Simulation summary

crystal  space group  case  method  remark  result
AlB  R3m  -  r2SCAN meta-GGA  -  formation energy 0.05 eV/atom
YPt$_{7}$Ge$_{2}$  I4/mmm  -  r2SCAN meta-GGA  -  shear modulus 61 GPa; Young's modulus 166 GPa
CsTaSBr$_{4}$  C2  -  r2SCAN meta-GGA  -  net magnetic moment 0.00 μB/atom
SnW2O8  P2/c  -  r2SCAN meta-GGA  -  volume 12.3 Å³/atom
spinel MgSc$_{2}$Te$_{4}$  -  -  r2SCAN meta-GGA  -  volume 31.7 Å³/atom
Zn$_{2}$SeS  P$\bar{4}$m2  -  HSE06 hybrid DFT  -  calculated least direct gap 2.68 eV; density 4.67 g/cm³; energy above competing phases 11 meV/atom
beta-ZrSi  -  -  linear response in r2SCAN  -  electron-phonon coupling λ 0.17
Tb$_{4}$O$_{4}$S$_{3}$  Amm2  (101) surface  r2SCAN meta-GGA  -  surface energy 1.02 J/m2
NaAcS2  R-3m  -  r2SCAN meta-GGA  -  density 4.75 g/cm³; energy above competing phases 8 meV/atom; cohesive energy 4.73 eV/atom
Rh$_{4}$ZnSi$_{2}$  C2/m  (401) surface  r2SCAN meta-GGA  -  work function 4.61 eV
Sn$_{2}$O$_{3}$  P2$_{1}$/c  (100) surface  r2SCAN meta-GGA  -  ionization energy 5.61 eV
Ti$_{2}$V$_{4}$O$_{9}$  P$\bar{3}$c1  -  Boltzmann equation in the hybrid HSE06  without scattering by spins  ratio of the best direction's lattice thermal conductivity to the worst's at 300 K by the Boltzmann equation in HSE06 1.17; lattice thermal conductivity in its worst direction at 300 K by the Boltzmann equation in HSE06 11.04 W/(m K); mean lattice thermal conductivity in HSE06 at 300 K 12.32 W/(m K)
GdInO$_{3}$  Pnma  temperature: 300  r2SCAN meta-GGA  without scattering by spins  lattice thermal conductivity in its best direction at 300 K by the Boltzmann equation in r2SCAN 1.89 W/(m K); mean lattice thermal conductivity with one isotope of each element at 300 K by the Boltzmann equation in r2SCAN 1.76 W/(m K); lattice thermal conductivity along a at 300 K by the Boltzmann equation in r2SCAN 1.89 W/(m K); lattice thermal conductivity along b at 300 K by the Boltzmann equation in r2SCAN 1.74 W/(m K); lattice thermal conductivity along c at 300 K by the Boltzmann equation in r2SCAN 1.62 W/(m K)
Ba2Zn  I4/mmm  -  r2SCAN meta-GGA  -  resistivity at 300 K of a square wire 8 nm wide in r2SCAN, with any correction for spin-orbit coupling 54.5 μΩ cm; Drude lifetime of the electrons at 300 K in r2SCAN, with any correction for spin-orbit coupling 8.6 fs; phonon-limited resistivity at 77 K by Ziman's formula in r2SCAN, with any correction for spin-orbit coupling 10.23 μΩ cm; plasma energy in r2SCAN, with any correction for spin-orbit coupling 3.55 eV; rise of the phonon-limited resistivity with temperature at 300 K in r2SCAN, with any correction for spin-orbit coupling 0.339 % per K; ratio of the highest to the lowest resistivity by direction 1.31
Cu6TiO8  I422  -  r2SCAN+U  -  calculated band gap 1.01 eV
MgZnTe$_{2}$  P$\bar{4}$m2  -  r2SCAN meta-GGA  -  lattice thermal conductivity along a at 300 K by the Boltzmann equation in r2SCAN 12.52 W/(m K); lattice thermal conductivity along b at 300 K by the Boltzmann equation in r2SCAN 12.52 W/(m K); lattice thermal conductivity along c at 300 K by the Boltzmann equation in r2SCAN 10.63 W/(m K); free path beyond which half of the heat is carried at 300 K by the Boltzmann equation in r2SCAN 198.9 nm; mean lattice thermal conductivity with one isotope of each element at 300 K by the Boltzmann equation in r2SCAN 12.37 W/(m K); share of the heat-carrying phonons' scattering that is by four-phonon collisions at 300 K by the Boltzmann equation in r2SCAN 19.0 %
Cu2CdGeTe3Se  Cm  (001) surface  r2SCAN meta-GGA  -  surface energy 0.31 J/m2
Ag$_{5}$SbS$_{4}$  Cc  -  r2SCAN+rVV10  -  bulk modulus 50 GPa
CaMgF$_{4}$  C2/c  -  r2SCAN+rVV10  -  net magnetic moment 0.00 μB/atom
AlS  R3m  -  r2SCAN+D4  -  density 2.24 g/cm³; energy above competing phases 40 meV/atom
CoPt$_{4}$  I4/mmm  -  r2SCAN meta-GGA  -  net magnetic moment 0.67 μB/atom
Ta$_{2}$SbO$_{6}$F  Imma  -  G0W0 with spin-orbit coupling  -  calculated band gap 3.53 eV
SrSb$_{3}$O$_{7}$  Pnma  -  r2SCAN meta-GGA  -  volume 16.0 Å³/atom
Li2HgGeO4  I-42m, #121  -  HSE06 hybrid DFT  -  calculated least direct gap 3.08 eV
CeTh3O8  R-3m  -  r2SCAN meta-GGA  -  lattice thermal conductivity along a at 300 K by the Boltzmann equation in r2SCAN 10.47 W/(m K); lattice thermal conductivity along b at 300 K by the Boltzmann equation in r2SCAN 10.47 W/(m K); lattice thermal conductivity along c at 300 K by the Boltzmann equation in r2SCAN 9.32 W/(m K); free path beyond which half of the heat is carried at 300 K by the Boltzmann equation in r2SCAN 22.8 nm; mean lattice thermal conductivity with one isotope of each element at 300 K by the Boltzmann equation in r2SCAN 10.09 W/(m K); share of the heat-carrying phonons' scattering that is by four-phonon collisions at 300 K by the Boltzmann equation in r2SCAN 3.8 %
Zr4Pd2O  Fd-3m  wavelength: 633, thickness: 10  DFT (PBEsol)  -  mean absorption of a small sphere in water from 400 to 700 nm 14.1 μm² per μm³; mean absorption of a small sphere in water from 700 to 1350 nm 5.1 μm² per μm³; mean ε2 of the transitions between bands from 800 to 2500 nm 40.9
AlNb$_{3}$N$_{4}$  Pm$\bar{3}$m  -  DFT (PBEsol)  -  density 7.34 g/cm³; energy above competing phases 363 meV/atom; states at Fermi level 0.50 per eV per atom
Ca2ZrTiGe2O10  P-1  -  HSE06 hybrid DFT  -  calculated least direct gap 5.08 eV; calculated band gap with spin-orbit coupling 4.93 eV
TiGeSb  P4/nmm  -  r2SCAN+rVV10  -  bulk modulus 111 GPa
Ba$_{4}$Ta$_{6}$O$_{19}$  I23  -  r2SCAN+rVV10  -  net magnetic moment 0.00 μB/atom
Mn$_{7}$(PO$_{4}$)$_{6}$  P$\bar{1}$  -  r2SCAN meta-GGA  -  formation energy -2.30 eV/atom
Tb$_{4}$C$_{2}$N  R$\bar{3}$m  -  r2SCAN meta-GGA  4f moments left out  net magnetic moment 0.00 μB/atom